Calculated properties

Compound  Symmetry  Functional  in-plane averaged me* (HSE06) [m₀]
Bi3B5O12  No. 62  HSE  1.671